First-principles data

We ran r2SCAN+rVV10 on monoclinic BrRhSe [C2/m] and found that its ⟨q_Bader⟩(Rh) is 0.42 e, its ⟨q_Bader⟩(Se) is -0.06 e and its ⟨q_Bader⟩(Br) is -0.37 e. We ran DFT (r2SCAN) on tetragonal FeGaPt2 [P4/mmm] and found that its ⟨q_Bader⟩(Pt) is -0.78 e, its ⟨q_Bader⟩(Fe) is 0.78 e and its ⟨q_Bader⟩(Ga) is 0.78 e. We ran r2SCAN+rVV10 on orthorhombic InScTe3Zn [Pnma] and found that its ⟨q_Bader⟩(Zn) is 0.53 e, its ⟨q_Bader⟩(Sc) is 1.68 e, its ⟨q_Bader⟩(In) is 0.59 e and its ⟨q_Bader⟩(Te) is -0.93 e. When orthorhombic CrMo [Imma] is calculated with DFT (r2SCAN), the ⟨q_Bader⟩(Mo) is -0.24 e and the ⟨q_Bader⟩(Cr) is 0.24 e. When Au7Sn3 [C2/m] is calculated with DFT (r2SCAN), the ⟨q_Bader⟩(Au) is -0.36 e and the ⟨q_Bader⟩(Sn) is 0.84 e. We ran DFT (r2SCAN) on orthorhombic Ca3Ga2Pd2 [Pbcm] and found that its ⟨q_Bader⟩(Ca) is 1.35 e, its ⟨q_Bader⟩(Pd) is -1.31 e and its ⟨q_Bader⟩(Ga) is -0.71 e. When orthorhombic GaRh3Zn3 [Cmmm] is calculated with DFT (r2SCAN), the ⟨q_Bader⟩(Rh) is -0.59 e, the ⟨q_Bader⟩(Zn) is 0.41 e and the ⟨q_Bader⟩(Ga) is 0.53 e. We ran r2SCAN+U+rVV10 on trigonal Br9Mn2Rb3Tl [P-3m1] and found that its ⟨q_Bader⟩(Rb) is 0.89 e, its ⟨q_Bader⟩(Tl) is 0.87 e, its ⟨q_Bader⟩(Mn) is 1.36 e and its ⟨q_Bader⟩(Br) is -0.69 e.